{"formula": "AuCsBr6", "sg": "P-1, No. 2", "xc": "r²SCAN+rVV10", "distance to the next valence band [eV]": 0.01}
{"formula": "C14H8AuFeN7", "sg": "C2/m", "xc": "r²SCAN+rVV10", "distance to the next valence band [eV]": 0.05}
{"formula": "Co2SrO4", "sg": "Pmmn, No. 59", "xc": "r²SCAN+U", "distance to the next valence band [eV]": 0.00}
{"formula": "Ba2P3", "sg": "P2_1/c, No. 14", "xc": "r²SCAN+rVV10", "distance to the next valence band [eV]": 0.05}
{"formula": "CsCu3TiSe4", "sg": "P21/m", "xc": "r²SCAN+rVV10", "distance to the next valence band [eV]": 0.01}
{"formula": "C5H6O3", "sg": "P212121", "xc": "r²SCAN+rVV10", "distance to the next valence band [eV]": 0.00}
{"formula": "Na3Y(PO4)2", "sg": "C2/m", "xc": "r2SCAN", "distance to the next valence band [eV]": 0.04}
{"formula": "K2NaAsCl6", "sg": "R-3", "xc": "r²SCAN+rVV10", "distance to the next valence band [eV]": 0.86}
{"formula": "CsAlSe2O8", "sg": "C2/m, No. 12", "xc": "r2SCAN", "distance to the next valence band [eV]": 0.16}
{"formula": "TlNa2CsF6", "sg": "R3, No. 146", "xc": "r2SCAN", "distance to the next valence band [eV]": 0.00}
{"formula": "PaPtKSe3", "sg": "Cmcm, No. 63", "xc": "r²SCAN+rVV10", "distance to the next valence band [eV]": 0.03}
{"formula": "Cs8As2Se", "sg": "Immm, No. 71", "xc": "r²SCAN+rVV10", "distance to the next valence band [eV]": 0.00}
{"formula": "AsS2", "sg": "P-1, No. 2", "xc": "r²SCAN+rVV10", "distance to the next valence band [eV]": 0.25}
{"formula": "C7H7FN2S", "sg": "P2_1/c, No. 14", "xc": "r²SCAN+rVV10", "distance to the next valence band [eV]": 0.00}
{"formula": "Cd3Te2S", "sg": "P3m1, No. 156", "xc": "r²SCAN+rVV10", "distance to the next valence band [eV]": 0.00}
{"formula": "AlGaBr4", "sg": "Pnna, No. 52", "xc": "r²SCAN+rVV10", "distance to the next valence band [eV]": 0.00}